Computed values

Compound  Space group  System  Theory  Remark  Near-Fermi-level density of states (DOS, window half-width ≈ 0.2 eV) [states/eV per atom]
CaPtGeH  P4/nmm  -  HSE  -  0.344
GaAlNAs  P2221  -2% biaxial strain in the (010) plane  GGA-PBEsol  doubtful: the average over energy may be far from the value at the Fermi level itself, and can even change the other way  0.193
As₂STeSe  P2/m  at the lattice parameters of Sb₂STeSe  optB86b-vdW  -  0.224
PtNi3Se6  R3  -  HSE  -  0.417